DFT results

monoclinic Zr<sub>2</sub>PaLi<sub>3</sub>Se<sub>6</sub> (C2/m) | HSE06 | theoretical electronic band gap: 0.00 eV
rhombohedral InSc<sub>2</sub>Se (R3m) | r2SCAN | energy width ΔE of the hyperbolic window: 0.00 eV | average interband ε₂ between 800 and 2500 nm: 26
triclinic PdBrCl<sub>3</sub> (P1) | r2SCAN+rVV10 | ΔE<sub>hull</sub>: 47 meV/atom | cohesive energy per atom: 2.45 eV atom⁻¹ | theoretical density: 3.90 g/cm³
rhombohedral PaOICl (R3m) | r2SCAN+rVV10 | first-neighbor distance r(Pa–O): 2.23 Å | first-neighbor distance r(O–Cl): 2.97 Å | first-neighbor distance r(Pa–I): 3.26 Å
orthorhombic ZrCuLiSeS<sub>2</sub> (Cmcm) | r2SCAN | electric field gradient (EFG) V<sub>zz</sub> at selenium nuclei: 3.32 ×10²¹ V/m² | quadrupole asymmetry parameter for selenium: 0.08 | electric field gradient (EFG) V<sub>zz</sub> at sulfur nuclei: 3.81 ×10²¹ V/m² | quadrupole asymmetry parameter for sulfur: 0.34 | S quadrupolar coupling magnitude: 6.39 MHz | maximum sulfur nuclear quadrupole resonance (NQR) frequency: 3.26 MHz
monoclinic VCl<sub>2</sub>F (C2/m) | r2SCAN+U+rVV10 | m<sub>e</sub>*: 8.60 m₀
cubic GaNiMnTi (F-43m) | r2SCAN | average QTAIM atomic volume of Ti: 10.2 Å³ | average QTAIM atomic volume of Mn: 13.4 Å³ | average QTAIM atomic volume of Ni: 14.6 Å³ | average QTAIM atomic volume of Ga: 15.0 Å³
Na3(HSO4)(SO4) (P21/c) | r2SCAN+SOC | spin splitting of the valence band: 0.00 meV | valence-band spin-splitting strength α<sub>v</sub>: 0.00 eV Å | magnitude of the conduction-band spin splitting: 0.00 meV | coefficient α of the linear-in-k spin splitting in the conduction band: 0.00 eV Å